First-principles data

Within r2SCAN, a dilute solid solution of chlorine in Ti₅Al₂C₃ (R3̄m, rhombohedral) is found to have a solution energy of Cl on the C site of -0.46 eV, a solution energy of Cl on the C site at saturation of 2.36 eV and a ΔV per Cl-for-C substitution of 7.6 Å³.
A dilute solid solution of chlorine in Ti₃AlC₂ (titanium aluminum carbide 312) (P6₃/mmc, hexagonal) was studied in r2SCAN, where its solution energy of Cl on the C site equals -0.48 eV, its solution energy of Cl on the C site at saturation equals 2.34 eV and its ΔV per Cl-for-C substitution equals 7.9 Å³.